Calculated properties

crystal; symmetry; system; theory; remark; result
Sc2InGaO6; R-3; R-3 order with 33% unlike pairs; B3LYP; doubtful: it includes the strain energy of another functional's geometry; total energy minus that of the R-3 configuration in which 67% of pairs are unlike -22.94 meV per atom
TaAu5; P4/mmm; -; DFT (LDA); -; ΔHf -0.06 eV atom⁻¹